First-principles data

Task: estimate the SOGGA result for SnSr4BaS6 (C2/m, no. 12).
Answer: ΔH_mix relative to Ba5SnS6 (C2/m) and Sr5SnS6 (C2/m) 6.508 meV per atom

Task: estimate the DFT (r2SCAN) result for SnSr2Ba3S6 (C2, no. 5).
Answer: ΔH_mix relative to Ba5SnS6 (C2/m) and Sr5SnS6 (C2/m) 6.527 meV per atom